| compound | system | method | remark | length of the Ir–H bond [Å] | smallest bonded Ir–Ir distance [Å] | longest Ir–Ir bond [Å] |
|---|---|---|---|---|---|---|
| bare Ir(111) surface | surface Ir atom (bonded to H and 9 Ir; level with the adsorbate-free surface's top heavy atom; one of 4 alike) beside reacted H2 (split into 2 × H (on Ir)), coverage 0.98 per nm² | r2SCAN+rVV10 | other products may be lower | 1.91 | 2.66 | 2.80 |